Calculations on orthorhombic lithium nitridoferrate(III) (Li3FeN2) (No. 72) with RPBE yield a net magnetization of 0.17 Bohr magnetons per atom. With PBEsol, we obtain for a sheet of VFeBr6 (remark: not the ground state) a net magnetization of 0.76 Bohr magnetons per atom. Calculations on tetragonal Pb2FeNbO6 (No. 123) with PBEsol yield a net magnetization of 0.33 Bohr magnetons per atom. Calculations on rhombohedral MgCr4S8 (No. 160) (uniaxial strain ε = +1.5% along [11-20]) with PBE yield a net magnetization of 0.77 Bohr magnetons per atom. Calculations on cubic PbRuO3 (No. 221) with PBEsol (remark: doubtful) yield a net magnetization of 0.29 Bohr magnetons per atom. Calculations on V5Ni3Ga18 (Cm) with PBE yield a net magnetization of 0.04 Bohr magnetons per atom. Calculations on orthorhombic Pb2MnO4 (No. 69) with PBE yield a net magnetization of 0.00 Bohr magnetons per atom. With LAK, we obtain for tetragonal MgMnGe (No. 129) (uniaxial strain ε = -1.5% along [001]) a net magnetization of 1.10 Bohr magnetons per atom. Calculations on orthorhombic barium ferroniobate (Ba2FeNbO6) (No. 38) (under biaxial strain of -1% in the (001) plane) with PBE yield a net magnetization of 0.42 Bohr magnetons per atom. With PBEsol, we obtain for CrPd3Co2O6 (C2/m) (-0.75% biaxial strain in the (001) plane) a net magnetization of 0.25 Bohr magnetons per atom. Calculations on tetragonal Ti2CoCu (No. 123) (+6.75% [100]/[001] shear strain) with WC (remark: doubtful) yield a net magnetization of 0.08 Bohr magnetons per atom. Calculations on monoclinic Bi2Fe2Co2O9 (No. 14) with r2SCAN yield a net magnetization of 0.00 Bohr magnetons per atom. With LDA, we obtain for ZrCuSiAs-type LaMnAsO (pressurized to 4 GPa) a net magnetization of 0.00 Bohr magnetons per atom. Calculations on γ-Fe2SiO4 (Fd-3m) (+1.5% biaxial strain in the (001) plane) with PBE yield a net magnetization of 1.14 Bohr magnetons per atom. Calculations on trigonal Ge2V3C3Sn2 (No. 156) (fixed Ge2Si3C3Sn2 cell) with MS2 yield a net magnetization of 0.10 Bohr magnetons per atom. Calculations on tetragonal Cs6CoZnCl10 (No. 121) (uniaxial strain ε = -0.8% along [110]) with PBEsol yield a net magnetization of 0.17 Bohr magnetons per atom. With PBE, we obtain for Sr2GeMnO6 (P-3m1) (at 6 GPa) (remark: not the ground state) a net magnetization of 0.30 Bohr magnetons per atom. With PBEsol+U, we obtain for a sheet of chromium thiobromide (CrSBr) (uniaxial strain ε_yy = +1.2%, y in-plane and ⊥ shortest lattice vector) a net magnetization of 1.00 Bohr magnetons per atom. With PBE+U, we obtain for monoclinic FeB2O4 (No. 15) a net magnetization of 0.00 Bohr magnetons per atom. Calculations on rhombohedral Ni3ZnMn4O12 (No. 148) with PBE+U yield a net magnetization of 0.30 Bohr magnetons per atom. With LDA, we obtain for Fe3CoNi8 (P2/m) (-1.5% biaxial strain in the (010) plane) a net magnetization of 1.19 Bohr magnetons per atom. With r2SCAN, we obtain for CaCoNbO5 (C2/c) a net magnetization of 0.00 Bohr magnetons per atom. Calculations on PdNi7 (C2/m) with PBEsol yield a net magnetization of 0.60 Bohr magnetons per atom. Calculations on CoAuAg2 (Pmm2) (spins alternating (010) planes) with PBEsol yield a net magnetization of 0.00 Bohr magnetons per atom.